an SnS-type monolayer of PbGeSSe (Ge and S above, Pb and Se below), relaxed from a polar start; r²SCAN (remark: not checked against measurements); lattice constant along the armchair axis 4.664 Å; lattice constant along the zigzag axis 3.939 Å; thickness between its outer atomic planes 2.78 Å; polar displacement of the metals along the armchair axis 0.533 Å; in-plane 2D polarization 374 pC/m; electrostatic potential step (vacuum above minus below) -1.186 V
monolayer PbSnSeTe adopting the SnS structure, with Sn and Te located above Pb and Se, structural relaxation initialized in a polar state; r²SCAN (remark: not checked against measurements); lattice constant along the armchair axis 4.541 Å; lattice constant along the zigzag axis 4.451 Å; thickness between its outer atomic planes 2.96 Å; polar displacement of the metals along the armchair axis 0.212 Å; in-plane 2D polarization 181 pC/m; electrostatic potential step (vacuum above minus below) -0.546 V